| Crystal | System | Functional | Remark | Transition level above valence band of amorphous InGaZnO4 (+5/+3) [eV] |
|---|---|---|---|---|
| an O vacancy with added NH near the interface of amorphous Al2O3 on amorphous InGaZnO4 | 0.2 Å into the amorphous InGaZnO4 from interface 1 | TASK | one site in one model; the glass itself may hold the carrier; the passivant doesn't stay bonded at the defect; the defect moves or rebonds away from this site; includes a wider rearrangement of the stack; an unsure charge correction; the same calculation in HSE06 missed its lab check | 0.94 |